Formula & System & Method & Remark & non-dissociative adsorption energy (negative if bound) [eV] \\
\hline
amorphous Al$_{2}$O$_{3}$ surface bearing 7.2 OH groups per nm² & tetrakis(dimethylamido)hafnium adsorbed on a full inhibitor layer of ethanol (bound by EtOH + OH* → C2H5O* + H2O; 5.4 per nm²), A = 1.11 nm² per cell & optB88-vdW//r2SCAN+rVV10 & not checked against measurements; one patch of a glass that a learned potential made; the slab has a lower form & -1.06 \\
dried amorphous SiO2, with strained, exposed Si and 1.4 free OH per nm² & B2H6 adsorbed, 1.45 nm² cell & ωB97M-V//r2SCAN+rVV10 & not checked against measurements; one patch of a glass that a learned potential made; the slab has a lower form & -0.41 \\
clean tungsten (110) surface & MoCl5 adsorbed on a full inhibitor layer of 1,2,4-triazole (bound by triazole → C2H3N3*; 2.7 per nm²), A = 1.48 nm² per cell & optB88-vdW//r2SCAN+rVV10 & not checked against measurements; the inhibitors move aside, over an unknown barrier & -2.26 \\
bare Ru(0001) & (cyclopentadienyl)tris(dimethylamido)hafnium adsorbed on a full inhibitor layer of benzaldehyde (bound by benzaldehyde → C7H5O* + ½ H2; 2.5 per nm²), 1.57 nm² cell & r2SCAN+rVV10 & not checked against measurements & -1.02 \\
a-Si$_{3}$N$_{4}$ slab terminated by NH$_{2}$ (4.3 nm⁻²) and NH (4.3 nm⁻²) & RuO4 adsorbed on a full inhibitor layer of acetylacetone (enol) (bound by Hacac + NH2* → C5H7O2* + NH3; 3.4 per nm²), less one molecule per cell,, A = 1.16 nm² per cell & optB88-vdW//r2SCAN+rVV10 & not checked against measurements; one patch of a glass that a learned potential made; the slab has a lower form & -0.69 \\
amorphous HfO$_{2}$ surface bearing 6.7 OH groups per nm² & trichloro(cyclopentadienyl)hafnium adsorbed, A = 1.19 nm² per cell & ωB97M-V//r2SCAN+rVV10 & not checked against measurements; one patch of a glass that a learned potential made & -2.57 \\
bare TiN(100) & butylamine adsorbed, 1.16 nm² cell & RPBE//r2SCAN+rVV10 & not checked against measurements & -0.04 \\
clean copper (111) surface & HfCl4 adsorbed on a full inhibitor layer of benzotriazole (bound by benzotriazole → C6H4N3* + ½ H2; 4.7 per nm²), less one molecule per cell,, A = 1.48 nm² per cell & optB88-vdW//r2SCAN+rVV10 & not checked against measurements; the inhibitors move aside, over an unknown barrier & -1.32 \\